DFT results

Nb1 Rh5 (Cmmm)
functional: r2SCAN meta-GGA
formation energy per atom: -0.4 eV atom⁻¹

Cd1 Ni1 Rh1 Sc1 (F-43m)
functional: HSE06 hybrid DFT
formation energy per atom: -0.6 eV atom⁻¹

In4 N5 Y1 (I-4m2)
functional: r²SCAN-L
formation energy per atom: -0.4 eV atom⁻¹

Al2 Ca1 S4 (R-3m)
functional: PBEsol+D3(BJ)
formation energy per atom: -1.4 eV atom⁻¹

Ga1 Sb3 Zr2 (P-4m2)
functional: optB88-vdW
formation energy per atom: -0.6 eV atom⁻¹

Bi3 S1 Se2 Te3 Tl3 (Cm)
functional: OFR2
formation energy per atom: -0.4 eV atom⁻¹

S1 Se4 Sn6 Te1 (P3m1)
functional: DFT-LDA
remark: doubtful: it includes the strain energy of another functional's geometry
formation energy per atom: -0.4 eV atom⁻¹

Ag2 Ge1 Mg1 S4 (I-42m)
functional: GGA-PBEsol
formation energy per atom: -0.5 eV atom⁻¹